{"formula": "Zn3GaN4", "sg": "P-43m", "xc": "RPA@r2SCAN", "formation energy from the elements [eV per atom]": 0.38}
{"formula": "monoclinic Mg2LaGdSc4Pt4", "sg": "C2/m", "xc": "DFT-HSE06", "magnetization M [μB/atom]": 0.63}
{"formula": "tetragonal Mg-Ti-Cu compound Mg2TiCu", "sg": "I4/mmm", "case": "on the lattice of Mg2ZrCu", "xc": "DFT-r2SCAN", "mean density of states in a window of roughly ±0.2 eV centred on EF [states/eV per atom]": 0.596}
{"formula": "rhombohedral zinc manganese fluoride (ZnMnF6)", "sg": "R-3", "xc": "MVS", "highest spin moment of any atom [μ_B]": 2.964}